Computed values

With r²SCAN+U, we obtain for MgNi10V2O16 in R-3m a theoretical E_gap of 1.28 eV. Calculations on Cs4Sn2Br3Cl9 in Cmm2 with G0W0 with spin-orbit coupling yield a theoretical E_gap of 4.79 eV. With HSE, we obtain for Ga2GeTe4 in I4 a theoretical E_gap of 0.99 eV. Calculations on ZnAs2Cl2 in P2/m with rev-vdW-DF2 yield a theoretical E_gap of 1.52 eV. With r²SCAN, we obtain for LaIrB in Cmce a theoretical E_gap of 0.00 eV. Calculations on LiTiIrSi in F-43m with HSE yield a theoretical E_gap of 1.82 eV. Calculations on MoB2Te4 in P-6m2 with HSE yield a theoretical E_gap of 1.35 eV. With HSE, we obtain for Li2InPO2N2 in Pmn21 a theoretical E_gap of 3.66 eV.